DFT results

compound	symmetry	system	functional	remark	result
amorphous SiCN:H dielectric whose H atomic fraction is 21% (represented by Si46N32C26H28)	-	reaction Si-H + NH3 → Si-NH2 + H2 of one molecule with one Si-H bond, at one 1.49 Å bond picked for a low transition state, with the attacked Si bonded to 1 H and 3 C, and the leaving H to 1 Si, with the molecule beside it, before it reacts	r2SCAN+rVV10	the glass is a bond-switching model	Bader charge on the attacked Si atom 2.73 e; Bader charge on the leaving H atom -0.67 e; Bader charge on the N atom of the molecule -1.20 e; q_Bader(transferred H) 0.41 e
gas-phase ion-pair formation e⁻ + SiH2Me2 → SiHMe2⁺ + H⁻ + e⁻	-	-	ωB97M-V//ωB97X-D3(BJ)	not checked against measurements	0 K thermochemical threshold energy 9.81 eV
bare (0001)-oriented ruthenium surface	-	ordered monolayer of the phosphonic acid C2H7O3P (R-PO(OH)2 → RPO3H* + ½ H2, R = ethyl), 1-molecule cell, 3.17 molecules/nm²	rev-vdW-DF2	not checked against measurements	energy change per molecule on reaction of the gas with the uncoated surface (negative if energy is released) -2.14 eV; area-normalised energy of reaction between the uncoated substrate and the vapour (negative when exothermic) -6.8 eV/nm²; work function of the bare surface 5.35 eV
silylation channel of the gas-phase Al(CH3)3 + SiH4 reaction leading to Al(SiH3)(CH3)2 + CH4	-	-	transition-state theory with Eckart tunneling on PBE0-D3(BJ)//ωB97X-D3(BJ)	not checked against measurements	log10 k_HPL at 100 °C (k in cm³/molecule/s) -27.1; log10 k_HPL at 200 °C (k in cm³/molecule/s) -24.2; log10 k_HPL at 300 °C (k in cm³/molecule/s) -22.1; log10 k_HPL at 400 °C (k in cm³/molecule/s) -20.6
gaseous GeH(NH2)2	-	name: diamidohydridogermanium	binary-encounter-Bethe (BEB) theory on Hartree-Fock orbitals with an ωB97M-V threshold	not checked against measurements	total electron-impact ionization cross section at 8 eV 0.0934 Å²; total electron-impact ionization cross section at 10 eV 0.417 Å²; total electron-impact ionization cross section at 12 eV 0.833 Å²; total electron-impact ionization cross section at 15 eV 1.85 Å²; total electron-impact ionization cross section at 20 eV 3.72 Å²; total electron-impact ionization cross section at 30 eV 6.46 Å²
otherwise clean Ge(001)-2×1 in which one As atom replaces the first atom's dimer partner	-	reaction H* + H* → H2(g) (recombinative desorption) at neighbouring atoms of two dimers in one row (Ge-H and Ge-H), in-plane supercell area 2.56 nm²	rev-vdW-DF2//r2SCAN+rVV10	not checked against measurements	energy of reaction to the separated products 0.88 eV; ΔE_rxn (adsorbed products, before desorption) 0.83 eV; ΔE_des of the gaseous product 0.05 eV
InAs (F-43m) with Se on 6.25% of the As sites (1.1×10²¹ cm⁻³)	-	periodic array of neutral dopants, at the undoped r2SCAN+rVV10 lattice, no spin-orbit coupling	r2SCAN	not checked against measurements	Fermi velocity relative to that of the undoped band, corrected for supercell zone folding 1; unfolded-band spectral weight at kF 95 %; Se character of the band at the Fermi surface 3.9 %; projection of the pristine host band onto the atom the dopant replaces, at the Fermi surface 2.8 %
S + Ni system (two neutral atoms in free space)	-	lowest-lying state found, classical elastic scattering, repulsive part of the interaction, S initially at rest, vs. Ni lab kinetic energy	scalar-relativistic r2SCAN	not checked against measurements	nuclear stopping cross-section Sn(E) at E = 283 eV 368 eV Å²; nuclear stopping cross-section Sn(E) at E = 849 eV 680 eV Å²; nuclear stopping cross-section Sn(E) at E = 2831 eV 1190 eV Å²; nuclear stopping cross-section Sn(E) at E = 8492 eV 1680 eV Å²
Rh	No. 225	free-standing 1.14 nm thick (100) film, 6 layers of atoms, upper face decorated with ordered nitrogen adatoms at an areal density of 6.9 nm⁻²	r2SCAN	-	Fermi-level DOS normalized per conductor atom 1.63 states/(eV atom)
intermediate in the aqueous cleavage of the Si-N bond of Si(NHSiH3)2(OH)-NHSiH3 (a cluster model of silicon nitride) by HCl	-	3 further explicit waters, etchant at 1 mol/L, its parts already together, associative path; at this point: adduct	B3LYP-D4/C-PCM	-	Si–N distance to the leaving group 1.926 Å; new Si–Cl bond length 2.481 Å; angle of the new bond relative to the bond to the leaving group 174 °
gaseous TeOCl	-	name: chlorooxotellurium	ωB97X-D3(BJ)	-	harmonic wave number ν̃ of vibration 1 of 3 in order of increasing energy 203 cm^-1; harmonic wave number ν̃ of vibration 2 of 3 in order of increasing energy 385 cm^-1; harmonic wave number ν̃ of vibration 3 of 3 in order of increasing energy 881 cm^-1
gas-phase dissociation Ru(EtCp)Me(CO)⁺ → Ru(EtCp)(CO)⁺ + CH3	-	-	ωB97M-V//ωB97X-D3(BJ)	not checked against measurements	dissociation energy D_0 1.67 eV